First-principles data

| formula | symmetry | method | density ρ [g/cc] | energy above the convex hull of competing phases [meV atom⁻¹] |
|---|---|---|---|---|
| TiVO4 | C2221 | r2SCAN+U+rVV10 | 4.04 | 42 |